DFT results

compound  system  functional  kinetic energy of the Cu along the normal (at 87.12 fs) [eV]  kinetic energy of the Cu along the normal (at 105.53 fs) [eV]  kinetic energy of the Cu along the normal (at 123.95 fs) [eV]  kinetic energy of the Cu along the normal (at 150.29 fs) [eV]  kinetic energy of the Cu along the normal (at 181.55 fs) [eV]
Cl/Cu(111) at a coverage of 9.1 atoms/nm²  recoil ejection of Cu from the surface, kick along the outward normal to Cu, 9 Cu-Cu and 3 Cu-Cl bonds to the surface, 1.60 Å below the highest atom, 0.66 nm² cell at 0 K, one trajectory at 7.485 eV recoil  r²SCAN molecular dynamics  3.28  2.29  1.55  0.98  0.69